DFT results

Q: What does DFT (PBEsol) give for alpha-quartz SiO$_2$ (0001) (7.3-Å-thick slab)?
A: The surface formation energy is 2.39 J/m².
When SiO2 (quartz, P3121) is measured, the mean surface energy is 0.78 J/m² (powder).

Task: estimate the PET-OMat-S (machine-learned potential) result for trigonal In$_3$GaN$_3$As (11$\bar{2}$0) (space group P3m1) (7.1-Å-thick slab).
Answer: surface formation energy 0.49 J/m²

Q: What does DFT (PBEsol) give for rhombohedral BAlAsSb (11$\bar{2}$0) (space group R3m) (3.8-Å-thick slab)?
A: The surface formation energy is 0.70 J/m².

Q: What does DFT-LDA give for the (010) surface of In2AlPAs2 (space group Cm) (8.3 Å film)?
A: The surface formation energy is 0.76 J/m².

Q: What does PET-OMat-S (machine-learned potential) give for tetragonal Co-Au-Ag-Ga compound CoAuAgGa (110) (space group P4mm) (8.2-Å-thick slab)?
A: The surface formation energy is 0.94 J/m².

Task: estimate the PET-OMat-S (machine-learned potential) result for a (100)-oriented surface of tetragonal lanthanum palladium germanide (LaPd$_2$Ge$_2$) (space group I4/mmm) (6.5-Å-thick slab).
Answer: surface formation energy 1.02 J/m²

Q: What does MACE-MPA-0 (machine-learned potential) give for bcc Mo (110) (15.5-Å-thick slab)?
A: The surface formation energy is 2.76 J/m².
Measurements on Mo (bcc, Im-3m) find a mean surface energy of 2.2 J/m².

Q: What does DFT (PBE) give for trigonal Ge$_3$C (11$\bar{2}$0) (space group P3m1) (3.6-Å-thick slab) (remark: doubtful: it includes the strain energy of another functional's geometry)?
A: The surface formation energy is 0.34 J/m².

Task: estimate the DFT (PBE) result for CsCl-type LiAg (110) (space group Pm$\bar{3}$m) (8.8-Å-thick slab) (remark: doubtful: it includes the strain energy of another functional's geometry).
Answer: surface formation energy 0.62 J/m²

Q: What does r2SCAN meta-GGA give for the (110) surface of SrAg2 (space group Imma) (4.0 Å film) (remark: doubtful: it includes the strain energy of another functional's geometry)?
A: The surface formation energy is 0.79 J/m².

Task: estimate the PBE+D4 result for monoclinic Ga$_2$O$_3$ (100) (6.0-Å-thick slab) (remark: doubtful: it includes the strain energy of another functional's geometry).
Answer: surface formation energy 0.79 J/m²

Q: What does DFT (PBE) give for the (11-20) surface of CoZnTe2 (space group R3m) (6.2 Å film) (remark: doubtful: it includes the strain energy of another functional's geometry)?
A: The surface formation energy is 0.25 J/m².

Q: What does MACE-MPA-0 (machine-learned potential) give for rhombohedral Zr-Pt-Ni-Sn compound Zr$_2$PtNiSn$_2$ (11$\bar{2}$0) (space group R3m) (6.7-Å-thick slab)?
A: The surface formation energy is 1.54 J/m².

Q: What does DFT (PBE) give for the (010) surface of NbW2 (space group Fmmm) (6.8 Å film)?
A: The surface formation energy is 3.02 J/m².

Task: estimate the DFT (PBEsol) result for Heusler Ni$_2$MnSn (110) (space group Fm$\bar{3}$m) (8.4-Å-thick slab).
Answer: surface formation energy 1.48 J/m²

Task: estimate the PET-OMat-S (machine-learned potential) result for tetragonal Mn-Fe-Co compound MnFe$_2$Co (110) (space group P4mm) (8.0-Å-thick slab).
Answer: surface formation energy 2.43 J/m²

Q: What does DFT (PBE) give for the (101) surface of Zr2Ni (space group I4/mcm) (8.0 Å film) (remark: doubtful: it includes the strain energy of another functional's geometry)?
A: The surface formation energy is 1.75 J/m².

Task: estimate the PET-OMat-S (machine-learned potential) result for orthorhombic MoReS$_2$Te$_2$ (110) (space group Imm2) (10.1-Å-thick slab).
Answer: surface formation energy 0.55 J/m²

Q: What does PET-MAD-S 1.6 (machine-learned potential) give for orthorhombic TiNb$_2$CN$_2$ (010) (space group Imm2) (4.3-Å-thick slab)?
A: The surface formation energy is 1.48 J/m².

Task: estimate the rev-vdW-DF2 result for a (100)-oriented surface of tetragonal thorium antimonide (ThSb$_2$) (space group P4/nmm) (6.5-Å-thick slab) (remark: doubtful: it includes the strain energy of another functional's geometry).
Answer: surface formation energy 1.23 J/m²

Task: estimate the r2SCAN meta-GGA result for Cu3Au-type HfRh$_3$ (111) (11.2-Å-thick slab).
Answer: surface formation energy 2.32 J/m²

Q: What does DFT (PBEsol) give for hexagonal Ir-Al compound IrAl$_3$ (11$\bar{2}$0) (space group P6$_3$/mmc) (6.4-Å-thick slab) (remark: doubtful: it includes the strain energy of another functional's geometry)?
A: The surface formation energy is 1.50 J/m².

Task: estimate the DFT (PBEsol) result for fluorite-type PtAl$_2$ (110) (6.3-Å-thick slab).
Answer: surface formation energy 1.54 J/m²

Task: estimate the DFT (PBEsol) result for α-WO$_3$ (100) (space group P4/ncc) (10.5-Å-thick slab).
Answer: surface formation energy 0.95 J/m²

Q: What does revPBE give for orthorhombic K-Hg compound KHg$_2$ (110) (space group Imma) (6.7-Å-thick slab)?
A: The surface formation energy is 0.53 J/m².

Task: estimate the DFT (PBEsol) result for a (100)-oriented surface of orthorhombic magnesium copper selenide (MgCuSe$_2$) (space group Pmn2$_1$) (4.0-Å-thick slab).
Answer: surface formation energy 0.37 J/m²

Task: estimate the DFT (PBE) result for hexagonal close-packed Lu (0001) (16.1-Å-thick slab) (remark: doubtful: it includes the strain energy of another functional's geometry).
Answer: surface formation energy 1.16 J/m²

Q: What does r2SCAN meta-GGA give for tetragonal ordered Ta$_{0.5}$Nb$_{0.5}$Ru (110) (space group P4/mmm) (6.5-Å-thick slab)?
A: The surface formation energy is 2.56 J/m².

Q: What does DFT (PBEsol) give for zinc-blende GaBi (110) (space group F$\bar{4}$3m) (11.2-Å-thick slab)?
A: The surface formation energy is 0.43 J/m².

Task: estimate the MS2 result for trigonal Al$_2$GaNP$_2$ (11$\bar{2}$0) (space group P3m1) (3.6-Å-thick slab) (remark: doubtful: it includes the strain energy of another functional's geometry).
Answer: surface formation energy 0.51 J/m²

Task: estimate the DFT (PBEsol) result for a (11$\bar{2}$0)-oriented surface of gray antimony (Sb) (4.3-Å-thick slab).
Answer: surface formation energy 0.36 J/m²

Q: What does DFT (PBEsol) give for monoclinic InGaPAs (010) (space group Cm) (6.1-Å-thick slab)?
A: The surface formation energy is 0.70 J/m².